Simulation summary

Formula  System  Theory  Remark  min. Zn-F bond distance [Å]  Longest Zn-F bond distance [Å]  Zn-O bond distance [Å]  Zn(surface)-I(adsorbate) bond distance [Å]
fluorinated wurtzite ZnO(10-10) slab, 11.9 F per nm²  surface Zn atom (bonded to 2 F and O, and to I of the adsorbate; 1.3 Å below the adsorbate-free surface's top heavy atom) beside reacted SiH2I2 (split into FH2ISi (with F from the slab, with no bond to the surface) and I (on Zn)), adsorption density 0.75 nm⁻²  r²SCAN+rVV10  the surface is metastable, as it has a lower form; other products may be lower  1.95  2.04  1.99  2.56